DFT results

Task: estimate the PBEsol ΔSCF on r²SCAN+rVV10 geometries result for a surface Mo atom (bonded to 10 Mo, and to 2 Cl and W of the adsorbate; 0.2 Å above the adsorbate-free surface's top heavy atom) beside reacted WCl6 (split into Cl2W (on Mo) and 4 × Cl (on Mo)) on bare Mo(110) slab (surface coverage 0.89 nm⁻²) (remark: its lab check passed, but had no case like this; other products may be lower).
Answer: Mo 3d5/2 binding energy (referenced to the Fermi level, calibrated to one measured line) 227.87 eV and Mo 3d5/2 BE shift from the substrate signal -0.03 eV